DFT results

crystal, space group, method, remark, mixing enthalpy with respect to Pnma VFeP and Pnma TaFeP [meV/atom]
TaV3Fe4P4, Pm, MS1, doubtful: it includes the strain energy of another functional's geometry, 4.545